DFT results

Crystal  System  Method  Conduction band minimum below the vacuum level [eV]
BiAlO3  (001) film, about 10 Å thick (on the ordered crystal's own axes), with Ga for the outermost Bi  mBEEF  3.47